At the HSE06 hybrid DFT level, Mg2CdZn2Se5 [C2] shows a theoretical least direct gap of 2.71 eV and a theoretical band gap with spin-orbit coupling of 2.57 eV.

At the r2SCAN meta-GGA level, SrCa$_{2}$O$_{3}$ [P-3m1, #164] shows a formation energy of -3.11 eV per atom.

According to the study of a defect (r2SCAN+rVV10, against HSE06's band edges), an As atom occupying a S lattice site in N$_{2}$SeS$_{2}$O$_{2}$ [C2/c, #15] has a defect's formation energy in mid-gap, under the growth that favours it of 2.68 eV.

At the r2SCAN meta-GGA level, the (310) surface of SnGe2O6 [C2/c] (remark: perhaps lowered by a distortion) shows a surface energy of 1.00 J/m².

According to r2SCAN0, Ba11Sr4CdO16 [I4/mmm] has a formation energy of -2.65 eV per atom.

According to r2SCAN meta-GGA, Hf3Ti2Al3 [P63/mcm] has a theoretical band gap of 0.00 eV.

According to r2SCAN+U+rVV10, the (100) Mg$_{2}$GeO$_{4}$ surface [Fd-3m, #227] has a surface energy of 1.88 J/m².

At the HSE06 hybrid DFT level, SrNb$_{2}$O$_{4}$ [Pbcm, #57] shows a theoretical least direct gap of 2.22 eV.